{"formula": "amorphous HfO2 with 6.7 OH per nm²", "case": "reaction [C5H7O2]* + MoCl5 → Cl* + [C5H7O2]MoCl4* at a full inhibitor layer of acetylacetone (enol) (bound by Hacac + OH* → C5H7O2* + H2O; 3.3 per nm²), 1.19 nm² cell", "xc": "HSE06-D3(BJ)//r²SCAN+rVV10", "remark": "not checked against measurements; its electronic state is in doubt; one patch of a glass that a learned potential made", "ΔE‡ relative to the separated reactants [eV]": 0.63, "reaction energy from the separated reactants to the adsorbed products [eV]": -0.13}
{"formula": "clean copper (111) surface", "case": "reaction HfCp(NMe2)3 → Hf(C5H5)(NMe2)2* + NMe2* (HfCp(NMe2)3 = (cyclopentadienyl)tris(dimethylamido)hafnium) at a full inhibitor layer of thiophene (bound by thiophene → C4H3S* + ½ H2; 4.7 per nm²), less one molecule per cell,, supercell area of 1.48 nm²", "xc": "optB88-vdW//r²SCAN+rVV10", "remark": "not checked against measurements; a surface atom is drawn up, over an unknown barrier; an unconfirmed saddle; the inhibitors move aside, over an unknown barrier", "ΔE‡ relative to the separated reactants [eV]": 1.04, "ΔE‡ (from the adsorbed state) [eV]": 1.96, "shift of the transition-state energy by the inhibitor, inhibited less uninhibited surface, each at its best site [eV]": 1.44}
{"formula": "clean tungsten (110) surface", "case": "reaction [C4H9S]* + ZrCl4 → Cl* + [C4H9S]ZrCl3* at a full inhibitor layer of butanethiol (bound by BuSH → C4H9S* + ½ H2; 6.1 per nm²), less one molecule per cell,, supercell area of 1.48 nm²", "xc": "rev-vdW-DF2//r²SCAN+rVV10", "remark": "not checked against measurements; the reference layer relaxed to a lower form; the top may be a constrained point on the way into the layer", "ΔE‡ relative to the separated reactants [eV]": 0.64}
{"formula": "bare Ru(0001)", "case": "reaction [C5H14NSi]* + Ru(acac)3 → acac* + [C5H14NSi]Ru(acac)2* (Ru(acac)3 = tris(acetylacetonato)ruthenium) at a full inhibitor layer of (dimethylamino)trimethylsilane (bound by SiMe3(NMe2) → SiC5H14N* + ½ H2; 1.9 per nm²), 1.57 nm² cell", "xc": "r²SCAN+rVV10", "remark": "not checked against measurements; from a constrained structure, not a true saddle", "ΔE‡ relative to the separated reactants [eV]": 2.85, "ΔE‡ (from the adsorbed state) [eV]": 3.76}
{"formula": "bare (100) face of TiN", "case": "reaction [C6H5N]H* + InCp → [C6H5N]In* + CpH (InCp = (cyclopentadienyl)indium) at a full inhibitor layer of aniline (bound by aniline → C6H6N* + ½ H2; 4.5 per nm²), less one molecule per cell,, supercell area of 1.78 nm²", "xc": "optB88-vdW//r²SCAN+rVV10", "remark": "not checked against measurements", "ΔE‡ relative to the separated reactants [eV]": 0.87, "reaction energy from the separated reactants to the adsorbed products [eV]": 0.03, "net reaction energy with reactants and products at infinite separation [eV]": 0.78}
{"formula": "amorphous SiO2 with 4.1 OH per nm²", "case": "reaction O-[C3H9Si]* + GaMe3 → O-GaMe2* + [C3H9Si]Me (GaMe3 = trimethylgallium) at a full inhibitor layer of (dimethylamino)trimethylsilane (bound by SiMe3(NMe2) + H* → SiC3H9* + C2H7N; 2.8 per nm²), 1.45 nm² cell", "xc": "optB88-vdW//r²SCAN+rVV10", "remark": "not checked against measurements; one patch of a glass that a learned potential made; the slab has a lower form", "ΔE‡ relative to the separated reactants [eV]": 1.58, "ΔE‡ (from the adsorbed state) [eV]": 2.26, "reaction energy from the separated reactants to the adsorbed products [eV]": -0.17, "net reaction energy with reactants and products at infinite separation [eV]": 0.38}